Calculated properties

Formula	Symmetry	System	Functional	Result
tetragonal Pt4V	I4/m, tetragonal	-	r2SCAN	average DOS within approximately ±0.2 eV of the Fermi level 1.155 states/eV per atom
Y2Cu2Te	P-6m2	-	r2SCAN	average DOS within approximately ±0.2 eV of the Fermi level 0.602 states/eV per atom
tetragonal Al5AgTi	P4/mmm, tetragonal	-	LDA	average DOS within approximately ±0.2 eV of the Fermi level 0.401 states/eV per atom
rhombohedral GaMg3La4	R-3m, rhombohedral	-	LDA	average DOS within approximately ±0.2 eV of the Fermi level 1.089 states/eV per atom
Ti2PtAl3	Cmmm	-	HSE06	average DOS within approximately ±0.2 eV of the Fermi level 0.347 states/eV per atom; G_Hill 83.13 GPa; E_VRH 209.9 GPa; VRH Poisson's ratio 0.263; polycrystalline longitudinal sound velocity 6.196 km/s; transverse sound velocity vt of the polycrystalline aggregate 3.516 km/s
tetragonal Hf3Se2	I4/mmm, tetragonal	lattice parameters set to Hf3Te2 values	rVV10	average DOS within approximately ±0.2 eV of the Fermi level 0.384 states/eV per atom
HfTi2Se6	R-3	-	r2SCAN+D3(BJ)-ATM	average DOS within approximately ±0.2 eV of the Fermi level 0.113 states/eV per atom
Sr2AgGa3	Pmm2	-	mBEEF	average DOS within approximately ±0.2 eV of the Fermi level 0.552 states/eV per atom